Crystal	System	Theory	Remark	Bader charge of Nb (ground state) [e]
monoclinic ZrO2	O vacancy next to substitutional Nb on the Zr site, charge +1, on the O site with 3 Zr at 2.05 to 2.16 Å, atom: Nb with 6 O at 1.90 to 2.31 Å, part of the defect	DFT (r2SCAN)	the vacancy's electrons may be shared out unevenly	2.18